DFT results

| Crystal | Symmetry | Theory | Correction by AFQMC to the volume [%] |
|---|---|---|---|
| theta-Al2O3 | C2/m | AFQMC on the volume (against r2SCAN) | 0.9 |